Simulation summary

MACE-MPA-0 (machine-learned potential) predicts that Se_As⁰ in thallium arsenic selenide (Tl3AsSe3) (R3m, rhombohedral) (28-atom cell, chemical potentials of the pure elements) has a formation energy of 0.9 eV.

r²SCAN predicts that As substituting for O (site 5 of 5) in Ba2NiTe4O10Cl2 (P-1) (1 in 20) has a net spin moment of the cell of 3 μB and a largest spin moment on one atom of 1.645 μB.